First-principles data

At the RPBE level, omega-Ta (remark: doubtful: it includes the strain energy of another functional's geometry) shows an energy relative to bcc of 224.1 meV/atom.
According to spline MEAM (force field), Ti (P6/mmm, hexagonal) has an energy relative to bcc of -116.0 meV/atom.